DFT results

r²SCAN+U predicts that PdFeCa2O6 in P2_1/c has a volume of 11 Å³/atom.

r2SCAN meta-GGA predicts that Pd8ZnAl2 in Immm has an interband ε2 (3 eV) of 11 and an interband ε2 (5 eV) of 4.8.

r2SCAN meta-GGA predicts that PtCu4Au3 in I4/mmm has a colour CIELAB (L*) of 84, a colour CIELAB (a*) of 0.00, a colour CIELAB (b*) of 8 and a colour CIELAB (C*) of 8.

r²SCAN+U predicts that NaTl2CrF6 in Fm-3m has a net magnetic moment of 0.3 μB/atom.